| Formula | Case | Functional | Remark | Result |
|---|---|---|---|---|
| Sn (100) coating on LaPO₄ (010) | - | r²SCAN+rVV10 | this method failed a lab check: a work of adhesion's change between two substrates | work of interfacial separation per unit area 0.37 J m⁻²; W_adh (upper limit 2 × metal surface energy) 0.37 J m⁻²; wetting angle θ 112 degrees |
| ZrSe₂/WS₂ bilayer | - | r²SCAN+rVV10 with HSE06 band edges | this method failed a lab check: barrier for holes | band offset VBM(WS₂) − VBM(ZrSe₂) 0.117 eV |
| Zn0.625Cd0.375S/Ge on Ge(110) | - | HSE06 with spin–orbit coupling | - | band offset VBM(Zn₀.₆₂₅Cd₀.₃₇₅S) − VBM(Ge) -2.015 eV; calculated energy gap of Zn₀.₆₂₅Cd₀.₃₇₅S 2.563 eV; calculated energy gap of Ge 0.716 eV |
| P_As at the In₀.₅Al₀.₅As/In₀.₅Ga₀.₅As(001) interface | 1.44×10¹⁴ per cm² | r²SCAN | - | E(As site, bulk In₀.₅Ga₀.₅As) − E(main interface site) 0.06 eV; energy for As-site substitution in the seventh In₀.₅Ga₀.₅As atomic plane with respect to the main interfacial site 0.06 eV; E(As site, In₀.₅Ga₀.₅As atomic layer 3) − E(main interface site) 0.05 eV; ΔE vs. main interface site (As site, In₀.₅Ga₀.₅As atomic layer 1) 0.03 eV; energy change on moving the impurity from the main interface site to the As site in the second atomic layer of In₀.₅Al₀.₅As 0.00 eV; E(As site, bulk In₀.₅Al₀.₅As) − E(main interface site) 0.00 eV |
| Ni₃Sn₄ (201̄)/LuNbO₄ (010) stack | - | r²SCAN+rVV10 | this method failed a lab check: work of separation | interface separation energy 0.48 J m⁻² |
| Mg (0001) coating on YTaO₄ (010) | - | r²SCAN+rVV10 with HSE06 band edges | - | Ec − EF at the interface 0.55 eV |
| Sb₂S₃ (100)/ZnSe (110) stack | - | r²SCAN+rVV10 | - | interface separation energy 0.26 J m⁻²; shortest distance across the interface 2.52 Å; interface dipole (ID) -0.94 eV |
| Pb (111) coating on OsB₂ (210) | - | r²SCAN+rVV10 | - | work of interfacial separation per unit area 1.46 J m⁻²; W_adh (upper limit 2 × metal surface energy) 0.93 J m⁻²; wetting angle θ 0 degrees; interfacial separation 1.80 Å |
| In₀.₂₅Al₀.₇₅As₀.₄₃₇₅P₀.₅₆₂₅/AlP₀.₃₇₅As₀.₆₂₅ interface on a (001) GaAs substrate | - | HSE06 with spin–orbit coupling | - | band offset CBM(AlAs₀.₆₂₅P₀.₃₇₅) − CBM(In₀.₂₅Al₀.₇₅As₀.₄₃₇₅P₀.₅₆₂₅) -0.125 eV; band offset VBM(In₀.₂₅Al₀.₇₅As₀.₄₃₇₅P₀.₅₆₂₅) − VBM(AlAs₀.₆₂₅P₀.₃₇₅) 0.044 eV; calculated energy gap of In₀.₂₅Al₀.₇₅As₀.₄₃₇₅P₀.₅₆₂₅ 2.017 eV; calculated energy gap of AlP0.375As0.625 1.935 eV |
| crystalline HfW on amorphous HfO2 with 2 O/nm² between them | - | r²SCAN | a learned potential made the glass; this method failed its lab check | effective workfunction Φ_eff 3.611 eV |
| YScO₃ (110)/Ta₂O₅ (100) stack | - | r²SCAN+rVV10 | - | interface separation energy 2.05 J m⁻²; shortest distance across the interface 1.98 Å; interface dipole (ID) -1.17 eV |
| Fm-3m NiSi2(111) on I4/mmm MoSi2(001) | - | r²SCAN+rVV10 | - | interface separation energy 2.62 J m⁻²; shortest distance across the interface 2.26 Å; Φ(NiSi₂) − Φ(MoSi₂) 0.01 eV |